Computed values

At the transition-state theory on rev-vdW-DF2//r2SCAN+rVV10 level, the reaction Mo(CO)6 → Mo(CO)5* + CO* at a full inhibitor layer of benzenethiol (bound by PhSH → C6H5S* + ½ H2; 2.8 per nm²) on clean TiN(100) (1.78 nm² supercell, gas pressure 10 Pa) (remark: not checked against measurements; from a constrained structure, not a true saddle; its electronic state is in doubt; the inhibitors move aside, over an unknown barrier; the product can fall back, so it assumes a further step that takes 1 s; with estimated vibrations) shows a base-10 logarithm of the per-site net rate in s⁻¹ at 150 °C, assuming no competing reactions of -19.3, a base-10 logarithm of the per-site net rate in s⁻¹ at 250 °C, assuming no competing reactions of -18.7 and a base-10 logarithm of the per-site net rate in s⁻¹ at 350 °C, assuming no competing reactions of -18.2.